Calculated properties

initially bare monoclinic ZrO2(-111), after adsorbing 10.5 HBr per nm² (1.33 nm² cell) was studied in r2SCAN+rVV10 (remark: a rebuilt layer, which a real surface needn't reach; from a provisional projection), where its mean H-O ICOHP for added hydrogen bonded to 1 O equals -8.20 eV and its mean ICOBI per H–O bond, added H with 1 O neighbors equals 0.66.